formula & symmetry & theory & wavelength (dip in reflectance) [nm] & reflectance (dip in reflectance) [%] \\
\hline
TbRu3B2 & P6/mmm, #191 & DFT (r2SCAN) & 520 & 42 \\
Sc$_2$Hf$_2$Sn$_2$C & I4/mmm & DFT (r2SCAN) & 610 & 44 \\
V$_3$MoRu & C2/m & DFT (r2SCAN) & 540 & 60 \\
LaNiPdGa & P-6m2 & DFT (r2SCAN) & 670 & 48 \\
Cs$_2$CrCl$_4$ & I4/mmm & r2SCAN+U+rVV10 & 690 & 3 \\
Y$_2$Ga$_2$Al & P4/mbm & DFT (r2SCAN) & 570 & 47 \\
ScTi3N4 & Cmmm & DFT (r2SCAN) & 460 & 13 \\
Hf$_3$NbC$_2$As$_2$ & P3m1 & DFT (r2SCAN) & 440 & 39 \\
Ba$_2$RhPtGa & P4/nmm & DFT (r2SCAN) & 720 & 34 \\
Mn$_3$FeCo$_4$ & P4/mmm & DFT (r2SCAN) & 700 & 49 \\
BaPtIn & P2$_1$3 & DFT (r2SCAN) & 660 & 38 \\
Ag$_3$TeS$_3$ & P2$_1$/m & DFT (r2SCAN) & 670 & 28 \\
TaRuPdPt & Pmmm & DFT (r2SCAN) & 420 & 58 \\
ScZr$_3$Ru$_4$ & R$\bar{3}$m & DFT (r2SCAN) & 460 & 47 \\
Zr$_2$PdIn & P4/mmm & DFT (r2SCAN) & 400 & 41 \\
Cu3Au-type Mg$_3$In & - & DFT (r2SCAN) & 530 & 79 \\